DFT results

r²SCAN predicts that TbHTe [P-6m2] (carriers: holes, per-atom: 0.1) has a superconducting Tc at 0.1 holes/atom (r2SCAN) of 7.5 K, a Tc (anisotropic, r2SCAN, 0.1 holes/atom) of 7.7 K, a λ (r2SCAN, 0.1 holes/atom) of 0.79 and a r2SCAN ωln for hole doping of 0.1 per atom of 17.3 meV.
r²SCAN predicts that GaMgAgTe3 [C222_1] (carriers: holes, per-atom: 0.1) has a superconducting Tc at 0.1 holes/atom (r2SCAN) of 0.3 K, a Tc (anisotropic, r2SCAN, 0.1 holes/atom) of 0.3 K, a λ (r2SCAN, 0.1 holes/atom) of 0.41 and a r2SCAN ωln for hole doping of 0.1 per atom of 6.2 meV.
r²SCAN predicts that GaZnAsS [R3m] (carriers: holes, per-atom: 0.1) has a superconducting Tc at 0.1 holes/atom (r2SCAN) of 0.4 K, a Tc (anisotropic, r2SCAN, 0.1 holes/atom) of 0.5 K, a λ (r2SCAN, 0.1 holes/atom) of 0.38 and a r2SCAN ωln for hole doping of 0.1 per atom of 14.6 meV.
r²SCAN gives ZrCuKS3 [Cmcm] (carriers: holes, per-atom: 0.1) a superconducting Tc at 0.1 holes/atom (r2SCAN) of 0.0 K, a Tc (anisotropic, r2SCAN, 0.1 holes/atom) of 0.0 K, a λ (r2SCAN, 0.1 holes/atom) of 0.26 and a r2SCAN ωln for hole doping of 0.1 per atom of 15.3 meV.